DFT results

Ta2W3S8Se2 [P1], Sb substituting for Ta (site 2 of 2), 1 in 4 / LDA (remark: doubtful: it includes the strain energy of another functional's geometry) / substitutional energy: 5.20 eV
RbIn4 [I4/mmm], neutral In vacancy (4-fold site), 25-atom cell, In-rich / HSE (remark: doubtful: it includes the strain energy of another functional's geometry) / defect formation enthalpy ΔH_f: 1.01 eV
ScTl5S4 [C2/m], sheet, 2-layer / LDA / CBM effective mass: 0.36 m₀
Ti5TaIr2 [P-4m2], V(Ti)[0] (site 2 of 2), simulation box of 32 atoms / r²SCAN / near-Fermi-level density of states (DOS, window half-width ≈ 0.4 eV): 1.074 states/eV per atom
MgZr2N3 [Pnma] / r²SCAN / near-Fermi-level density of states (DOS, window half-width ≈ 0.4 eV): 0.164 states/eV per atom
BeCdHgS3 [P3m1], V(Hg)[0], relative to the pure elements, supercell of 24 atoms / r²SCAN (remark: doubtful) / defect formation enthalpy ΔH_f: 2.20 eV
Cu2CdSiS4 [Pmn2_1], vanadium at the Cd position, sublattice concentration 1/4 / r2SCAN+D3(BJ)-ATM (remark: doubtful: it includes the strain energy of another functional's geometry) / substitutional energy: 0.03 eV
RuCoCuAl [F-43m], Ag substituting for Ru, 1 in 8 / OFR2 (remark: doubtful: it includes the strain energy of another functional's geometry) / substitutional energy: 0.21 eV
Ba3Mg2In7 [R-3m] / PET-OMat-S (machine-learned potential) / incompressibility: 32 GPa
Ta2WMoCo8 [P3m1] / r²SCAN / lattice parameter along the a axis: 4.737 Å / lattice parameter c: 7.756 Å
RuAgF6 [P-31c], Ir(Ru), sublattice concentration 1/6 / optB88-vdW / theoretical largest energy gap near the Fermi level: 0.278 eV / theoretical occupied-unoccupied gap: 0.000 eV
MgAgCu (001) [P4/nmm], film thickness 10.0 Å / TASK / near-Fermi-level density of states (DOS, window half-width ≈ 0.2 eV): 0.305 states/eV per atom